Within r2SCAN, Ti3SiN (space group Cmcm, #63) is found to have a mass per unit volume of 4.74 g/cm^3, an energy relative to competing phases of -38 meV/atom, a cohesive energy of 5.99 eV atom⁻¹ and an electronic DOS g(EF) of 0.46 per eV per atom. In experiments on HfO2 (P21/c), the density is 10.108 g/cm³ (monoclinic, baddeleyite type, 298 K, X-ray density) and the cohesive energy is 7.6959 eV per atom (monoclinic, 0 K). monoclinic HfO2 (space group P21/c) was studied in r2SCAN, where its mass per unit volume equals 10.14 g/cm^3, its energy relative to competing phases equals -394 meV/atom and its cohesive energy equals 7.85 eV atom⁻¹.